First-principles data

Q: What does PBEsol on HSE06 geometries give for Pb_Hf in monoclinic HfO2 [No. 14] (charge +1, spin 1/2, about C1 symmetry, nucleus: Hf with 7 O at 2.04 to 2.22 Å, 2.17 Å from the atom with the most spin) (remark: the isotropic part lacks core polarization)?
A: The ¹⁷⁷Hf Fermi contact hyperfine interaction is -10.7 MHz and the dipolar ¹⁷⁷Hf hyperfine coupling constant T (A∥ = a_iso + 2T) is -0.28 MHz.